Within HSE06, molybdenum at the tungsten position (Mo_{W}) (next to 1 C and 5 N) in CN3NbW3 (Cm, #8) (1 out of 9) is found to have a DOS near E_F (about ±0.4 eV) of 0.310 states/eV per atom.
Within PET-MAD-S 1.6+D3(BJ) (machine-learned potential), Br3IPdRb2 (Amm2, #38) is found to have an E_form of -1.46 eV/atom.
Neutral antisite selenium on the sulfur sublattice (Se_{S}) (site 2 of 2) in ordered HfS0.5Se1.25Te0.25 (P3m1, #156) (48-atom host supercell, chemical potentials taken from the elemental phases) was studied in LDA (remark: doubtful: it includes the strain energy of another functional's geometry), where its E_f equals 0.48 eV.
Within PET-OMat-S (machine-learned potential), AuSn (100) (Pnma, #62) (8.7 Å thick layer) is found to have a specific surface energy of 0.59 J/m².
Within r2SCAN, the (100) surface of YRhBi2 (P4/nmm) (6.8 Å film) is found to have a specific surface energy of 0.73 J/m².
Cs3FO4Te (P-43m, #215) was studied in r2SCAN, where its a-axis lattice constant equals 6.180 Å.
Ni4Pt3 (010) (Immm, #71) (7.1 Å thick layer) was studied in r2SCAN, where its DOS near E_F (about ±0.2 eV) equals 1.030 states/eV per atom, its spin polarization ratio near the Fermi energy equals -70.09 % and its largest local spin magnetic moment μ_spin equals 1.075 μ_B.
The (110) surface of zinc-blende CdSe (F-43m) (10.8 Å film) was studied in r2SCAN, where its ionisation energy equals 5.95 eV. When CdSe (wurtzite, P63mc) is measured, the ionisation energy is 6.62 eV ((110) face, photothreshold).
Cr6Ta7 (R-3m, #166) was studied in r2SCAN+rVV10, where its atomic volume equals 15.0 A^3/atom.
I substituting for Se in HfTaS2Se2 (P-3m1) (1 in 8) was studied in rVV10, where its DOS near E_F (about ±0.4 eV) equals 0.347 states/eV per atom.
Within HSE06, platinum at the silver position (Pt_{Ag}) in Ag2Mg4Pd (R-3m, #166) (1 out of 8) is found to have a DOS near E_F (about ±0.4 eV) of 0.296 states/eV per atom.
Phosphorus at the germanium position (P_{Ge}) in orthorhombic CuGeO3 (Pmma, #51) (1 out of 6) was studied in r2SCAN+rVV10 (remark: not the ground state; doubtful), where its substitution energy E_sub equals -1.31 eV.